compound  space group  system  theory  remark  result
reaction Ir(Me-amd)(CO)2* → Ir(CO)2* + Me-amd* on Al/Ir-terminated IrAl(110)  -  Me-amd: N,N'-dimethylacetamidinate  harmonic transition-state theory on RPBE//rev-vdW-DF2  -  log10 k_f(200 °C) in s⁻¹ 10.7; log10 k_f(300 °C) in s⁻¹ 11.0; log10 k_f(400 °C) in s⁻¹ 11.3; log10 of the reverse rate constant in s⁻¹ at 300 °C, per site at unit coverages 4.0; log10 of the reactive sticking coefficient at 300 °C -2.4
slab model of the orthorhombic Pca21 ZrO2 (001) surface (free-standing, 8 cation layers)  -  polar axis c, with 1 × (F⁻ added on the positive face and O replaced by F on the negative face) per 27 Å² cell  r2SCAN+rVV10  not checked against measurements  layer-averaged cation Bader charge (cation layer 1, numbered from the positive face of the polarisation) 2.65 e; layer-averaged cation Bader charge (cation layer 2, numbered from the positive face of the polarisation) 2.68 e; layer-averaged cation Bader charge (cation layer 3, numbered from the positive face of the polarisation) 2.68 e; layer-averaged cation Bader charge (cation layer 4, numbered from the positive face of the polarisation) 2.68 e; layer-averaged cation Bader charge (cation layer 5, numbered from the positive face of the polarisation) 2.68 e; layer-averaged cation Bader charge (cation layer 6, numbered from the positive face of the polarisation) 2.68 e
monoclinic ScAl7N8  Cm  point defect Sn_Al, an ordered alloy, on the 2a site with 4 N neighbours at a mean 1.91 Å  HSE06  a charge may not be stable; a further charge may be stable; this method missed its lab check  lowest stable charge state q -2 e
free-standing rock-salt (Fm-3m) MgO(100) slab with 8 cation layers  -  2×2 cell, with 1 × (O replaced by 2 Cl) on each face per 35 Å² cell  LDA on r2SCAN+rVV10 geometries  not checked against measurements  surface energy (mean of both faces, relative to the crystal and free HCl and H2O at 0 K) 1.01 J m⁻²; energy relative to the bulk rock salt (Fm-3m) phase and free HCl and H2O at 0 K 138.3 meV per cation; reaction energy ΔE_r of the pristine film with HCl, releasing H2O, per O replaced by 2 Cl (negative if favourable) -0.399 eV; absolute electrostatic potential energy difference between the vacuum regions on either side of the slab 0.00 eV